r2SCAN on HSE06 geometries predicts that a Ni(C) center in diamond (C) (charge -2, spin 1, about C3v symmetry, nucleus: Ni with 4 C at 1.77 to 1.78 Å, part of the defect and with the most spin) has a Voronoi atomic spin population ρ of 1.064 electrons.
r2SCAN gives an In atom (bonded to 5 O; to 4 O without the defect; 3.80 Å from the defect) at an O vacancy (charge 0; the missing O was bonded to 2 In and 2 Ga; nearest metals Ga at 1.7 Å, In at 2.3 Å, Ga at 2.4 Å, In at 2.5 Å and Ga at 3.5 Å) in amorphous In-Ga oxide (In:Ga = 3:1) (remark: not checked against measurements; a learned potential made the glass; the structure isn't a minimum in HSE06; it may ionize in a larger cell; with the core hole its sign may differ) a ΔE_B(In 1s, initial state) with respect to the pristine-film In average of 0.47 eV and a defect-induced initial-state shift in the In 1s binding energy of the same atom of 0.22 eV.
rev-vdW-DF2 predicts that the band of the antisymmetric Si-O stretch of O bonded to two Si (one mode per cell) at the reacting site after the step O-H* + SiMe2(NMe2)2 → O-SiMe(NMe2)2* + CH4 on α-cristobalite SiO2(101) with 4.9 single silanols per nm² (1.6 nm² cell) (remark: the product may have lower forms) has an average length of the stretching bonds of 1.630 Å.
r2SCAN gives wz-AlN:Zn,Hf with 16.7% Zn and 16.7% Hf as percentages of all cation sites ((0001) film at -3% biaxial strain, one quasi-random Al32Zn8Hf8N48 cell, uniform polarization reversal through the layered hexagonal structure) (remark: not checked against measurements) an energy barrier for polarization reversal of 517.3 meV per formula unit, a ΔE between final and initial polarization states, E_final − E_initial, with dopants kept on their original sites of -8.0 meV per formula unit and a ferroelectric polarization P_s along c, half of the total reversal 2P_s of 136.9 μC cm⁻².
RPBE//r2SCAN+rVV10 gives the reaction HCl(g) → HCl(surface, split or whole) on HCl-covered hexagonal La2O3(0001) (11.6 HCl per nm², starting from the bare surface) (1.20 nm² cell) (remark: not checked against measurements; a rebuilt layer, which a real surface needn't reach) a mean differential reaction energy over the range from zero to this coverage of -1.43 eV and a coverage-averaged reaction energy, 7.5 nm⁻² → this coverage of -1.04 eV.
BEEF-vdW on rescaled rev-vdW-DF2 geometries predicts that Ir-substituted Ru(10-11) (one host atom replaced in the top layer) (remark: the same calculation in rev-vdW-DF2 missed its lab check on pure metals) has a ΔE_sub (Ir from Ir(s), Ru to Ru(s)) of -0.37 eV and an energy change on moving the impurity to this site from an equivalent site 4.4 Å below the surface of -0.16 eV.
r2SCAN gives InAlP2 (P-4m2) with C on 6.25% of the Al sites (6.8×10²⁰ cm⁻³) (ordered alloy, periodic array of neutral dopants, at the undoped r2SCAN lattice, site symmetry m, no spin-orbit coupling) (remark: not checked against measurements; another form is close in energy, and other methods may prefer it) a VBM shift upon doping, with host-core alignment of 0.054 eV, a Bloch character retained by the valence band edge of 77 %, a C contribution to the valence band maximum of 0.9 %, a valence band edge spin splitting (minority minus majority) of 0.034 eV, a ΔE_CBM (doped minus undoped, host cores aligned) of 0.091 eV and a retained spectral weight at the conduction band minimum (CBM) of 75 %.
rev-vdW-DF2 gives Al(C2H5)3I adsorbed on the Al/Cu-terminated (101) surface of θ-CuAl2 a smallest bond length between I of the adsorbate and Al of the surface of 2.70 Å, a smallest bond length between I of the adsorbate and Cu of the surface of 2.91 Å, a d_max(Al-C) within the adsorbate of 2.01 Å, a r_max(C–C), adsorbate-internal bonds of 1.54 Å and an intramolecular Al–I bond length of the adsorbed species of 2.97 Å.